DFT-r2SCAN run on quartz (silicon dioxide) (P3₂21), Hf-for-Si substitution complexed with an As-for-Si substitution, charge +1, atom: O with 1 As at 1.67 Å and 1 Hf at 1.99 Å, 1.7 Å from the defect finished: QTAIM atomic charge of O in the ground state = -1.18 e, change in O Bader charge relative to the perfect crystal = 0.44 e